Calculated properties

Formula	Space group	Functional	Remark	Abbe number	Absorption coefficient at 240 nm [per μm]
RbSnF3	Pmmn	an independent-particle absorption spectrum (r²SCAN+rVV10, shifted to HSE06's gap)	on HSE06's gap	21.9	53.15